NaSr2AcTe2Se2 (P2/m, no. 10)
functional: DFT (r2SCAN)
electron effective mass: 0.45 m₀

NbMo2In9 (Fmmm, no. 69)
functional: LDA (VWN)
density of states within about 0.4 eV of the Fermi energy: 0.563 states/eV per atom
spin polarisation near the Fermi level: 8.28 %
largest local magnetic moment (spin contribution): 0.464 μB

MnPd2Ga (Fm-3m, no. 225)
functional: HSEsol
net magnetic moment μ: 1.14 μB per atom

Pb3CdSTe3 (Amm2, no. 38)
functional: hybrid DFT (HSE06)
theoretical E_g^dir: 1.126 eV

Sn4SSeTe2 (R3m), +2.4% biaxial strain in the (11-20) plane
functional: DFT (PBEsol)
remark: doubtful: the cells may differ in a second way, such as a distortion that only some of them made, so their differences needn't come from the stated change
wavenumber of the lowest-lying optical phonon at the Brillouin zone centre (negative if imaginary): 42.27 cm⁻¹

CsBaGaCl6 (P312, no. 149)
functional: DFT (r2SCAN)
wavenumber of the lowest-lying optical phonon at the Brillouin zone centre (negative if imaginary): -30.25 cm⁻¹
average high-frequency dielectric constant: 2.423
zero-frequency electronic refractive index (directional average): 1.557
optical birefringence (extraordinary minus ordinary): -0.070

Ga2AlNP2 (I-4m2, no. 119), under biaxial strain of -2.4% in the (001) plane
functional: rSCAN
strain energy: 11.29 meV/atom
mean in-plane stress σ_∥ (positive = tensile): -4.455 GPa

SnH (R-3m, no. 166)
functional: HSE06+D3
remark: doubtful: it relaxed to a cell whose proportions differ from the given one's by over 8%
mean atomic volume: 20.9 Å3/atom

AlSc3GaN5 (R3m)
functional: DFT (PBEsol)
compression modulus: 222 GPa

LaIrSi (P4/nmm, no. 129)
functional: hybrid DFT (HSE06)
theoretical E_g^dir: 0.676 eV

SrLa2SnO6 (R3, no. 146)
functional: r2SCAN+D3(BJ)
theoretical E_g: 4.16 eV

ZrAuZn4 (P6/mmm, no. 191), under biaxial strain of +0.8% in the (11-20) plane
functional: DFT (r2SCAN)
mean atomic volume: 16.1 Å3/atom

In2Ga2AlAs5 (Imm2, no. 44), same cell size and shape as In2Ga2AlP5
functional: HISS
theoretical E_g^dir: 1.803 eV

NaSrAlH6 (F-43m, no. 216)
functional: PET-MAD-S 1.6 (machine-learned potential)
remark: without LO-TO splitting
maximum zone-center phonon frequency (no LO-TO splitting): 1591 cm⁻¹

Sr4PBiO (I4mm)
functional: DFT (r2SCAN)
electron effective mass: 0.27 m₀

CsAgAu2Se2 (C2/m, no. 12)
functional: DFT (PBEsol)
harmonic average of the effective mass of holes over crystal directions: 0.414 m₀
Voigt–Reuss–Hill shear modulus: 6.85 GPa
modulus of elasticity (Hill average): 17.36 GPa
Poisson's ratio (Voigt–Reuss–Hill average): 0.267
speed of sound (longitudinal, polycrystalline): 1.733 km/s